DFT results

compound & space group & case & functional & remark & result \\
\hline
Ba2OSe & P4/nmm & - & r2SCAN and r2SCAN+rVV10 & - & highest LO frequency of the IR-active modes 457 cm⁻¹ \\
Mg4 Ni1 O5 & C2/m & at 600 kelvin & r2SCAN+U & - & frequency at 50% cumulative lattice thermal conductivity for 100 nm grains 175 cm⁻¹; frequency at 90% cumulative lattice thermal conductivity for 100 nm grains 427 cm⁻¹ \\
Al2 H2 Sr1 & P$\bar{3}$m1 & - & HSE06 + SOC & - & Seebeck coefficient α at room temperature without doping -25 uV/K; Seebeck coefficient α at 600 K without doping -32 uV/K; Seebeck coefficient α at 900 K without doping -34 uV/K \\
neodymium orthoantimonate (NdSbO$_{4}$) & P2$_{1}$/c & - & DFT (r2SCAN) & 4f levels left out & distance to the convex hull 0.0 meV atom⁻¹; D$_{calc}$ 6.85 g/cm3; formation enthalpy with spin-orbit coupling -2.543 eV per atom \\
Mn2(BO3)F & Pnma & - & r2SCAN+U & without LO-TO splitting & highest Γ-point phonon frequency 1353 cm⁻¹ \\
Ag2 S3 Sn1 Te1 Zn1 & Cm & - & HSE06 + SOC & - & relaxation-time-normalized electrical conductivity of the undoped crystal at 600 K 0.0012 ×10¹⁸ per Ω m s; relaxation-time-normalized electrical conductivity of the undoped crystal at 900 K 0.037 ×10¹⁸ per Ω m s \\
Pb2CdI6 & P-31m & - & r2SCAN+rVV10 & - & largest phonon frequency in the Brillouin zone 134 cm⁻¹; frequency of the uppermost LO branch as q → 0 133 cm⁻¹; first moment of the normalized phonon density of states 69 cm⁻¹; θ$_{D}$ (from mean phonon frequency) 133 K; largest gap in the vibrational density of states (VDOS) 0 cm⁻¹; E$_{ZPE}$ 12.9 meV atom⁻¹ \\
C1 N2 O2 Yb2 & P$\bar{3}$m1 & at 300 kelvin & DFT (r2SCAN) & - & lattice thermal conductivity (k$_{L}$) 8.3 W/(m K); isotope-pure lattice thermal conductivity (LTC) 8.4 W/(m K); lattice thermal conductivity κ$_{L}$ for 100 nm grains 5.9 W/(m K); phonon thermal diffusivity 3.6 mm²/s; volumetric heat capacity at constant volume 2.29 MJ/(m³ K); heat-capacity-weighted anharmonic linewidth (% of frequency) 1.9 \\